Calculated properties

We ran ωB97M-V//ωB97X-D3(BJ) on gaseous TaOI2 (name: diiodooxotantalum) (remark: not checked against measurements; a ground state's spin is unsure) and found that its EA_ad is 2.06 eV.